DFT results

Task: estimate the r²SCAN result for GaZn5Ir9Si3 in Amm2, orthorhombic.
Answer: ΔEf -0.45 eV/atom

Task: estimate the r²SCAN result for Zn2SiS4 in I-4, tetragonal.
Answer: ΔEf -0.79 eV/atom

Task: estimate the r²SCAN+rVV10 result for PtIn2O4 in P21/c.
Answer: ΔEf -1.41 eV/atom

Q: What does HSE06 give for Ga2Mg5O8 in Immm, orthorhombic?
A: The ΔEf is -2.47 eV/atom.

Task: estimate the r²SCAN+rVV10 result for NaLiBiSbSe4 in P2/m.
Answer: ΔEf -0.77 eV/atom

Q: What does r²SCAN+rVV10 give for Zn2Sr6As2Se5 in R-3m, rhombohedral?
A: The ΔEf is -1.85 eV/atom.

Q: What does r²SCAN give for Y4KGe5 in Pmma, orthorhombic?
A: The ΔEf is -0.80 eV/atom.

Q: What does r²SCAN+rVV10 give for Be3Ti in R-3m, rhombohedral?
A: The ΔEf is -0.24 eV/atom.